Within r2SCAN-D4//ωB97X-D3(BJ), the gas-phase dissociative electron attachment e⁻ + Ti(CH2SiMe3)Cl3 → Ti(CH2SiMe3)Cl2 + Cl⁻ (remark: not checked against measurements) is found to have a thermochemical threshold energy at 0 K of 0.94 eV. Within CCSD(T)//ωB97X-D3(BJ), the gas-phase ion-pair formation e⁻ + GeF3I → GeF3⁻ + I⁺ + e⁻ (remark: not checked against measurements) is found to have a thermochemical threshold energy at 0 K of 9.27 eV. Within ωB97M-V//ωB97X-D3(BJ), the gas-phase ion-pair formation e⁻ + Ti(NEtMe)2 → Ti(NEtMe)⁻ + NEtMe⁺ (rearranged) + e⁻ (remark: not checked against measurements) is found to have a thermochemical threshold energy at 0 K of 7.92 eV. Within r2SCAN-D4//ωB97X-D3(BJ), the gas-phase dissociative electron attachment e⁻ + MoCp(CO)2(NO) → MoCp(CO)2⁻ + NO (remark: not checked against measurements) is found to have a thermochemical threshold energy at 0 K of 2.14 eV. the reaction RuO3F(g) + e⁻ → RuO3⁻(g) + F(g) was studied in ωB97M-V//ωB97X-D3(BJ) (remark: not checked against measurements), where its thermochemical threshold energy at 0 K equals -0.33 eV. Within B2GP-PLYP-D3(BJ)//ωB97X-D3(BJ), dissociative ionization of gaseous AlBr3(CO) into AlBr2(CO) + Br⁺ + 2 e⁻ by electron impact (remark: not checked against measurements) is found to have a thermochemical threshold energy at 0 K of 15.98 eV. Within PBE0-D3(BJ)//ωB97X-D3(BJ), the gas-phase ion-pair process e⁻ + SiH2(CF3) → SiH2⁺ + CF3⁻ + e⁻ (remark: not checked against measurements) is found to have a thermochemical threshold energy at 0 K of 10.12 eV. Within ωB97M-V//ωB97X-D3(BJ), the gas-phase ion-pair formation e⁻ + GaF3(NHMe2) → GaF3⁻ + HNMe2⁺ + e⁻ (remark: not checked against measurements) is found to have a thermochemical threshold energy at 0 K of 8.16 eV. the gas-phase EI fragmentation FeCl(CO)2 + e⁻ → [Fe(CO)2]⁺ + Cl + 2e⁻ was studied in ωB97M-V//ωB97X-D3(BJ) (remark: not checked against measurements; a ground state's spin is unsure), where its thermochemical threshold energy at 0 K equals 10.56 eV. Within B2GP-PLYP-D3(BJ)//ωB97X-D3(BJ), electron-impact cracking of AlH(NH2) gas to AlH⁺ + NH2 + 2e⁻ (remark: not checked against measurements) is found to have a thermochemical threshold energy at 0 K of 11.21 eV. the process e⁻ + TiF(NH3) → TiF⁻ + NH3 (DEA, gas phase) was studied in r2SCAN-D4//ωB97X-D3(BJ) (remark: not checked against measurements; a ground state's spin is unsure), where its thermochemical threshold energy at 0 K equals 0.28 eV. the gas-phase ion-pair formation e⁻ + NCl3 → NCl2⁺ + Cl⁻ + e⁻ was studied in CCSD(T)//ωB97X-D3(BJ) (remark: not checked against measurements), where its thermochemical threshold energy at 0 K equals 7.93 eV. Within r2SCAN-D4//ωB97X-D3(BJ), dissociative electron ionisation of isolated Rh(NH2)(OAc)2 (products: Rh(NH2)(OAc), rearranged OAc⁺, 2 e⁻) (remark: not checked against measurements) is found to have a thermochemical threshold energy at 0 K of 11.27 eV. the gas-phase dissociative ionization e⁻ + GaMe(OSiH3) → Ga(OSiH3)⁺ + CH3 + 2 e⁻ was studied in B2GP-PLYP-D3(BJ)//ωB97X-D3(BJ) (remark: not checked against measurements), where its thermochemical threshold energy at 0 K equals 10.34 eV. Within ωB97M-V//ωB97X-D3(BJ), the dissociative attachment process e + IO2 → O⁻ + IO in the gas phase (remark: not checked against measurements; unsure, as CCSD(T) disagrees) is found to have a thermochemical threshold energy at 0 K of 0.74 eV. the reaction RuOCl4(g) + e⁻ → RuCl4⁻(g) + O(g) was studied in B2GP-PLYP-D3(BJ)//ωB97X-D3(BJ) (remark: not checked against measurements), where its thermochemical threshold energy at 0 K equals -0.09 eV. Within r2SCAN-D4//ωB97X-D3(BJ), the gas-phase EI fragmentation SeO2Br2 + e⁻ → [SeOBr2]⁺ + O + 2e⁻ (remark: not checked against measurements) is found to have a thermochemical threshold energy at 0 K of 12.63 eV. Within PBE0-D3(BJ)//ωB97X-D3(BJ), the gas-phase ion-pair formation e⁻ + InMe3(NMe3) → InMe3⁻ + NMe3⁺ + e⁻ (remark: not checked against measurements) is found to have a thermochemical threshold energy at 0 K of 8.09 eV. the gas-phase ion-pair formation e⁻ + ZrCl3(StBu) → ZrCl2(StBu)⁺ + Cl⁻ + e⁻ was studied in r2SCAN-D4//ωB97X-D3(BJ) (remark: not checked against measurements), where its thermochemical threshold energy at 0 K equals 7.99 eV. the gas-phase ion-pair formation e⁻ + GaCl2(NHtBu) → GaCl2⁻ + NHtBu⁺ (rearranged) + e⁻ was studied in PBE0-D3(BJ)//ωB97X-D3(BJ) (remark: not checked against measurements), where its thermochemical threshold energy at 0 K equals 5.28 eV. dissociative electron ionisation of isolated TiCl3(OSiH3) (products: TiCl3, rearranged SiH3O⁺, 2 e⁻) was studied in ωB97M-V//ωB97X-D3(BJ) (remark: not checked against measurements; unsure, as CCSD(T) disagrees), where its thermochemical threshold energy at 0 K equals 10.63 eV. Within PBE0-D3(BJ)//ωB97X-D3(BJ), the gas-phase dissociative electron attachment e⁻ + NiF(acac) → NiF⁻ + acac (acac: acetylacetonato) (remark: not checked against measurements; a ground state's spin is unsure) is found to have a thermochemical threshold energy at 0 K of 2.83 eV. the gas-phase dissociative ionization e⁻ + AlCl(OEt) → Al(OEt)⁺ + Cl + 2 e⁻ was studied in ωB97M-V//ωB97X-D3(BJ) (remark: not checked against measurements), where its thermochemical threshold energy at 0 K equals 11.56 eV. the dissociative attachment process e + GeF2(NH2) → F⁻ + GeF(NH2) in the gas phase was studied in PBE0-D3(BJ)//ωB97X-D3(BJ) (remark: not checked against measurements), where its thermochemical threshold energy at 0 K equals -0.09 eV. Within PBE0-D3(BJ)//ωB97X-D3(BJ), the gas-phase ion-pair formation e⁻ + P(OMe)3 → P(OMe)2⁺ + OCH3⁻ + e⁻ (remark: not checked against measurements) is found to have a thermochemical threshold energy at 0 K of 8.91 eV. Within PBE0-D3(BJ)//ωB97X-D3(BJ), dissociative ionization of gaseous SiF(NH2)3 into Si(NH2)3 + F⁺ + 2 e⁻ by electron impact (remark: not checked against measurements) is found to have a thermochemical threshold energy at 0 K of 24.20 eV. Within ωB97M-V//ωB97X-D3(BJ), dissociative electron attachment to gas-phase SnBr producing Sn⁻ and Br (remark: not checked against measurements) is found to have a thermochemical threshold energy at 0 K of 2.17 eV. Within ωB97M-V//ωB97X-D3(BJ), the gas-phase dissociative ionization e⁻ + SiEtCl2 → SiEtCl⁺ + Cl + 2 e⁻ (remark: not checked against measurements) is found to have a thermochemical threshold energy at 0 K of 11.66 eV. the gas-phase ion-pair formation e⁻ + SnMe3(NEt2) → SnMe3⁻ + NEt2⁺ (rearranged) + e⁻ was studied in B2GP-PLYP-D3(BJ)//ωB97X-D3(BJ) (remark: not checked against measurements), where its thermochemical threshold energy at 0 K equals 6.25 eV. Within ωB97M-V//ωB97X-D3(BJ), the gas-phase dissociative electron attachment e⁻ + Sn(tBu) → Sn⁻ + tBu (remark: not checked against measurements) is found to have a thermochemical threshold energy at 0 K of 0.64 eV. the I⁻ + IrI3⁺ ion-pair channel of gas-phase IrI4 under electron impact was studied in CCSD(T)//ωB97X-D3(BJ) (remark: not checked against measurements; a ground state's spin is unsure), where its thermochemical threshold energy at 0 K equals 6.96 eV. the dissociative attachment process e + TeOCl → O⁻ + TeCl in the gas phase was studied in ωB97M-V//ωB97X-D3(BJ) (remark: not checked against measurements), where its thermochemical threshold energy at 0 K equals 1.99 eV.